Calculated properties

1. Chevrel phase CaMo6Se8, P dopant on a Se site (next to 1 Ca and 3 Mo), 1 in 16: BLYP electronic DOS in a window of about ±0.4 eV centered on the Fermi energy 0.437 states/eV per atom